{"formula": "Os₃V₂", "sg": "I4/mmm", "xc": "HSE06", "ΔEf [eV/atom]": -0.24}
{"formula": "InIr₂Mg", "sg": "Fm3̄m", "xc": "r²SCAN+rVV10", "ΔEf [eV/atom]": -0.34}
{"formula": "In₂CdSiAs₂P₂", "sg": "Fmm2", "xc": "PET-OMAD-S (machine-learned potential)", "ΔEf [eV/atom]": -0.17}
{"formula": "SrLi₂Se₂", "sg": "P3̄m1", "xc": "r2SCAN", "ΔEf [eV/atom]": -1.81}
{"formula": "AlInB₂SbP₃", "sg": "Pmm2", "xc": "PBEsol", "ΔEf [eV/atom]": 0.04}
{"formula": "AuRb₂Br", "sg": "Fm3̄m", "xc": "r2SCAN", "ΔEf [eV/atom]": -1.17}
{"formula": "TaLu₂LiO₆", "sg": "P2₁/c", "xc": "MACE-MPA-0 (machine-learned potential)", "ΔEf [eV/atom]": -3.35}
{"formula": "Sn₂Zn", "sg": "Fm3̄m", "xc": "HSE06", "ΔEf [eV/atom]": 0.13}